DFT results

DFT-r2SCAN predicts that monoclinic Cs2CuF8 (space group #12) has a hole effective mass along [010] of 22 m₀ and a hole effective mass along a direction 17° from [101] of 24 m₀.

DFT-r2SCAN gives monoclinic RuTa2(P2O7)3 (space group #14) a conduction-band effective mass of 4.60 m₀.

DFT-r2SCAN predicts that orthorhombic Rb3Li2F6 (space group #69) has a minimum lithium–fluorine bond distance d_min of 1.86 Å and a minimum rubidium–fluorine bond distance d_min of 2.72 Å.

r2SCAN+rVV10 gives orthorhombic LaSiBi (space group #63) a formation energy per atom of -0.74 eV per atom.

r2SCAN+rVV10 predicts that tetragonal CsTl2ZnBr5 (space group #140) has a V/N of 32.7 A^3/atom.

r2SCAN+rVV10 predicts that triclinic C6H12N5NaO5 (space group #2) has a band gap pressure coefficient of -55.0 meV/GPa, a computed dE_g/d ln V of 1.01 eV, a computed change in the smallest direct energy gap per unit volumetric strain of 0.69 eV and a bulk modulus of elasticity of 18.4 GPa.

r2SCAN+rVV10 gives trigonal SrHgPaBr6 (space group #163) a Br quadrupolar coupling magnitude of 47.9 MHz and a highest Br NQR frequency of 26.2 MHz.

r2SCAN+rVV10 gives monoclinic Na2SrNpBr8 (space group #10) a μ_Np of 2.96 μB.